[r²SCAN] Ti2Cu intermetallic in I4/mmm, (001)-oriented surface: γ_surf = 1.9 J/m²
[r2SCAN+U] Ni2Mo3O8 in P63mc, (10-13) surface (remark: perhaps lowered by a distortion): γ_surf = 1.4 J/m²
[r²SCAN] iron vanadium silicide Fe2VSi in Fm-3m, (110)-oriented surface: γ_surf = 2.4 J/m²
[r²SCAN] K2NaH2IO6·4H2O in P-1, (100) surface: γ_surf = 0.4 J/m²
[r2SCAN+rVV10] CdZn2Te3 in Cc, (010) surface: γ_surf = 0.4 J/m²
[r2SCAN+rVV10] CdP2 in Pna21, (011) surface (remark: may be polar): γ_surf = 0.8 J/m²
[r²SCAN] niobium zinc nitride Nb3Zn3N in Fd-3m, (100)-oriented surface: γ_surf = 2.5 J/m²
[r²SCAN] tungsten silicide WSi in P4/nmm, (001)-oriented surface: γ_surf = 2.5 J/m²
[r2SCAN+rVV10] chalcopyrite zinc tin diarsenide in I-42d, (101)-oriented surface (remark: may be polar): γ_surf = 0.9 J/m²
[r2SCAN+rVV10] TeBr2 in P1, (01-1) surface: γ_surf = 0.2 J/m²
[r²SCAN] antiperovskite Co3ZnN, (310)-oriented surface: γ_surf = 1.9 J/m²
[r²SCAN] ordered MgTe0.25Se0.5S0.25 in P-4m2, (114)-oriented surface: γ_surf = 0.5 J/m²
[r²SCAN] ordered Hf0.875Zr0.125O2 in P-1, (-311)-oriented surface: γ_surf = 1.4 J/m²
[r²SCAN] scandium molybdenum oxide ScMo2O6 in P21/c, (20-1)-oriented surface: γ_surf = 1.3 J/m²
[r²SCAN] Nb5B6 in Cmmm, (131) surface: γ_surf = 2.9 J/m²
[r²SCAN] yttrium tungsten carbide YWC2 in Pnma, (101)-oriented surface: γ_surf = 1.9 J/m²
[r²SCAN] YMn2GeC in Cmcm, (110) surface: γ_surf = 1.9 J/m²
[r²SCAN] Ru2MnAl in Fm-3m, (100) surface: γ_surf = 2.8 J/m²
[r²SCAN] ScFe6Ga6 intermetallic in Immm, (011)-oriented surface: γ_surf = 1.9 J/m²
[r²SCAN] Sc2Al in P63/mmc, (10-13) surface: γ_surf = 1.5 J/m²
[r2SCAN+U] zinc chromium fluoride ZnCrF5 in C2/c, (13-2)-oriented surface: γ_surf = 0.7 J/m²
[r2SCAN+rVV10] beta-BiI in C2/m, (20-3) surface: γ_surf = 0.2 J/m²
[r²SCAN] BaAl2GeS6 in P1, (110) surface: γ_surf = 0.5 J/m²
[r2SCAN+rVV10] silicon chloride trifluoride (SiClF3) in P21, (20-1)-oriented surface: γ_surf = 0.1 J/m²